First-principles data

When Ta3NbO10 in Cm (-0.8% biaxial strain in the (001) plane) is calculated with evGW@r2SCAN, the calculated band gap is 4.07 eV.
When MnBiO4 in I41/amd (spins up-down-up-down) is calculated with LDA, the calculated band gap is 0.00 eV.